r²SCAN gives O2Y3 [P63/mmc] a cell volume per atom of 22.0 Å^3/atom.